DFT results

formula & space group & case & functional & remark & result \\
\hline
NaCl-type holmium bismuthide & - & - & r2SCAN+rVV10 & - & mean Ho on-site force constant 94 N/m; mean Bi on-site force constant 109 N/m \\
CdInSbSe & No. 160 & - & HSE06 + SOC & - & Seebeck coefficient at zero doping and T = 300 K -108 μV K⁻¹; Seebeck coefficient at zero doping and T = 600 K -68 μV K⁻¹; Seebeck coefficient at zero doping and T = 900 K -60 μV K⁻¹ \\
Ag2CdGeSe2Te2 & No. 42 & - & r2SCAN+rVV10 & - & vibrational free energy F_vib at T = 50 K 19 meV atom⁻¹; vibrational free energy F_vib at T = 100 K 11 meV atom⁻¹; vibrational free energy F_vib at T = 200 K -19 meV atom⁻¹; vibrational free energy F_vib at T = 298 K -61 meV atom⁻¹; vibrational free energy F_vib at T = 600 K -234 meV atom⁻¹; vibrational free energy F_vib at T = 1000 K -523 meV atom⁻¹ \\
Ca6OSi2 & No. 225 & - & HSE06 + SOC & - & thermoelectric power of the undoped crystal at 600 K with density-of-states scattering -594 μV K⁻¹; thermoelectric power of the undoped crystal at 900 K with density-of-states scattering -387 μV K⁻¹ \\
BaPbO3 & Imma & - & r2SCAN + SOC & The undoped crystal's own electrons and holes change the coefficient by 10 μV/K or more up to 10¹⁸ per cm³ at 300 K, up to 10²⁰ at 600 K and up to 10²⁰ at 900 K, and the second set's often at heavier doping and lower temperature too. Those values, of which some even have their sign reversed, hang on the gap, and on giving electrons and holes the same relaxation time. r2SCAN usually makes a gap too narrow. HSE06 gives these bands a gap of 0.49 eV & σ/τ at zero doping and T = 300 K 0.016 ×10¹⁸ per Ω m s; σ/τ at zero doping and T = 600 K 0.60 ×10¹⁸ per Ω m s; σ/τ at zero doping and T = 900 K 2.6 ×10¹⁸ per Ω m s \\
AgGeSbO5 & C2/c & holes & HSE06 + SOC & The holes are so heavy that they may hop rather than move in bands, which the calculation assumes & Seebeck coefficient at 300 K and a carrier concentration of 1e+18 cm⁻³ 729 μV K⁻¹; Seebeck coefficient at 300 K and a carrier concentration of 1e+19 cm⁻³ 531 μV K⁻¹; Seebeck coefficient at 300 K and a carrier concentration of 1e+20 cm⁻³ 336 μV K⁻¹; Seebeck coefficient at 300 K and a carrier concentration of 1e+21 cm⁻³ 163 μV K⁻¹ \\
paraelectric antimony sulfide iodide & - & - & r2SCAN+rVV10 & without LO-TO splitting & highest optical phonon frequency at Γ 325 cm⁻¹ \\
beta-caesium sulfate & - & - & DFT (r2SCAN) & - & vibrational free energy F_vib at T = 50 K 70 meV atom⁻¹; vibrational free energy F_vib at T = 100 K 64 meV atom⁻¹; vibrational free energy F_vib at T = 200 K 45 meV atom⁻¹; vibrational free energy F_vib at T = 298 K 17 meV atom⁻¹; vibrational free energy F_vib at T = 600 K -101 meV atom⁻¹; vibrational free energy F_vib at T = 1000 K -312 meV atom⁻¹ \\
Ge2SbSe3 & No. 11 & - & r2SCAN+rVV10 & - & V/N 25.9 Å³ per atom \\
AlCaO6ScSi & No. 5 & - & DFT (r2SCAN) & - & frequency of the most intense Raman mode 324 cm⁻¹; percent area of the most intense Raman band 12; scattering efficiency of the strongest Raman line 14 ×10⁻⁹ per cm per sr; summed Raman efficiency ΣS_i (all peaks) 120 ×10⁻⁹ per cm per sr; directionally averaged high-frequency permittivity 3.17 \\
PrCuS2 & P21/c & - & DFT (r2SCAN) & - & RMS atomic displacement (Pr, a axis, 298 K) 0.086 Å; root-mean-square displacement of praseodymium atoms along b at 298 K 0.077 Å; square root of the c-axis mean-square displacement (MSD) of Pr at 298 K 0.084 Å; RMS atomic displacement (Cu, a axis, 298 K) 0.111 Å; root-mean-square displacement of copper atoms along b at 298 K 0.132 Å; square root of the c-axis mean-square displacement (MSD) of Cu at 298 K 0.134 Å \\
AgCdCuSiTe4 & No. 82 & - & DFT (r2SCAN) & - & Eg at 300 K (r2SCAN+rVV10) 0.57 eV \\